## otherwise H-covered Si(110), reaction Si3H8(g) → Si2H5* + SiH3* (dissociative adsorption) at two bonded surface atoms (bare Si and bare Si), 1.25 nm² cell
HSE06-D3(BJ)//r2SCAN+rVV10 with a ωB97M-V cluster correction results
remark: not checked against measurements
binding energy before reaction (negative if bound): -0.73 eV
E(product) − E(separated reactants): -2.70 eV

## silanol-terminated SiO2(101) in the α-cristobalite structure, αOH = 4.9 OH/nm² (single silanols only), reaction O-Hf(C5H5)(NMe2)2* + NH2 → O-Hf(C5H5)(NMe2)(NMeCH2)* + NH3 (hydrogen abstraction by a radical; following O-H* + HfCp(NMe2)3 → O-Hf(C5H5)(NMe2)2* + HNMe2; the grafted Hf is bonded to one O of the surface), A = 1.63 nm² per surface cell
rev-vdW-DF2//r2SCAN+rVV10 results
remark: not checked against measurements
binding energy before reaction (negative if bound): -0.21 eV
ΔE_rxn from the separated reactants to the separated products: -0.91 eV
reaction energy at the most stable site found, from separated reactants to separated products: -0.96 eV
reaction energy to the adsorbed product state, referenced to the separated reactants, before desorption: -1.13 eV
desorption energy E_des (gaseous product): 0.22 eV